An O atom (bonded to 2 In and 1 Ga; 2.49 Å from the defect) at an O vacancy (charge +2; the missing O was bonded to 1 In, 2 Ga and 1 Zn; nearest metals Zn at 2.2 Å, Ga at 2.3 Å, Ga at 2.3 Å, In at 2.5 Å and Ga at 3.3 Å) in amorphous indium gallium zinc oxide with an atomic ratio of In:Ga:Zn = 2:3:1 was studied in HSE06 on r²SCAN geometries (remark: such values missed their lab check; a learned potential made the glass; includes a lasting rearrangement of the glass), where its C_Q (e²qQ/h) of ¹⁷O equals 4.96 MHz.

An O atom (bonded to 2 In and 3 Zn at 2.08 to 2.30 Å) in amorphous In-Zn-O with In:Zn = 2:1 (melt-quench model no. 3, without defects) was studied in r2SCAN (remark: such values missed their lab check; a learned potential made the glass; the sign means little, as η is near 1), where its C_Q (e²qQ/h) of ¹⁷O equals 1.85 MHz and its electric-field-gradient (EFG) asymmetry η equals 0.97.